r2SCAN predicts that SrSeBr (P2₁/c, No. 14) has a calculated minimum direct energy gap of 2.13 eV. HSE06 gives Mg₅ScAl₇Si₅N₁₈ (P1, No. 1) a calculated bandgap of 4.6 eV. r2SCAN predicts that Hf3Zr3ReBi2 (Ama2) has a calculated density of 11.53 g/cc, an energy above the convex hull of competing phases of 19 meV atom⁻¹, an E_coh of 5.70 eV atom⁻¹ and an electronic DOS g(EF) of 0.59 per eV per atom. PBEsol predicts that La2Ni2I (P63/mmc) has a magnetic moment per atom of 0.0 Bohr magnetons per atom. r2SCAN+rVV10 predicts that Cd2P2Se6 (R-3) has a vertical energy spacing from the valence band edge to the next band below of 0.59 eV, a minimum CB to CB+1 separation ΔE_min around the CBM of 0.80 eV and a minimum splitting between the top two valence bands near the VBM of 0.25 eV. r2SCAN, of the electrons alone, at long wavelengths predicts that NaAu₃S₂ (R-3m, No. 166) has a Δn of 0.439. r2SCAN+rVV10 gives SrBi₂O₄ (C2/m, No. 12) a calculated density of 7.61 g/cc, an energy above the convex hull of competing phases of -24 meV atom⁻¹ and an E_coh of 4.54 eV atom⁻¹. Experiment gives SrBi2O4 (C2/m) a density of 7.392 g/cm³ (from XRD lattice parameters). r2SCAN+rVV10 predicts that double perovskite caesium silver indium bromide (Fm-3m, No. 225) has an electron DOS mass of 0.21 m0, a lightest principal electron mass of 0.21 m0, a maximum directional electron effective mass of 0.21 m0, a CB to CB+1 separation ΔE at the CBM k-point of 4.33 eV, a valence-band DOS effective mass of 3.96 m0 and an effective hole mass mh* along the direction of smallest mass of 0.64 m0. r2SCAN predicts that Na8PdBi7Sb2 (P4/mmm) has a calculated density of 6.80 g/cc, an energy above the convex hull of competing phases of 42 meV atom⁻¹, an E_coh of 2.24 eV atom⁻¹ and an electronic DOS g(EF) of 0.37 per eV per atom. r2SCAN predicts that Ba₄PtS₃ (Pm-3m, No. 221) has a calculated density of 5.29 g/cc, an energy above the convex hull of competing phases of 36 meV atom⁻¹ and an E_coh of 4.84 eV atom⁻¹. an optimally tuned hybrid (PBE-based) predicts that CsInSBr2 (Cmce) has a tuned short-range Hartree–Fock exchange fraction of 29.6 % and a Wannier spread Ω of the orbital used for tuning of 2.19 Å². r2SCAN predicts that Ca₃Ga₂P₄ (C2/c, No. 15) has a largest eigenvalue of κ_lat (r2SCAN, phonon BTE, T = 300 K) of 2.34 W/m-K, a κ-weighted median phonon MFP (r2SCAN, BTE, 300 K) of 29.4 nm, a κL (avg., isotopically pure, 300 K, r2SCAN-BTE) of 2.12 W/m-K and a 4ph scattering rate Γ_4ph normalised by the total rate for heat-carrying modes at 300 K (BTE with r2SCAN force constants) of 14 %. r2SCAN gives Ca₅Ga₆Te₂ (R-3m, No. 166) a formation energy per atom of -1.0 eV atom⁻¹. r2SCAN gives ScNb₂Ru₃ (P-3m1, No. 164) a formation energy per atom of -0.5 eV atom⁻¹. r2SCAN gives NiPtCuGa (P4/nmm, No. 129) an electron-phonon resistivity at 300 K of 6 μΩ cm. r2SCAN gives LiCdGaF₆ (P-31c, No. 163) a magnetic moment per atom of 0.0 Bohr magnetons per atom.